- amorphous InGaZnO4 of low density (5.53 g/cm³), O atom (bonded to 1 In, 1 Ga and 1 Zn; 2.73 Å from the defect) at an O vacancy (charge +2; the missing O was bonded to 2 In, 1 Ga and 1 Zn; nearest metals Ga at 2.0 Å, Zn at 2.0 Å, In at 2.2 Å, In at 2.7 Å and In at 2.8 Å): LAK on r2SCAN geometries (remark: such values missed their lab check; a learned potential made the glass) C_Q (e²qQ/h) of ¹⁷O 4.88 MHz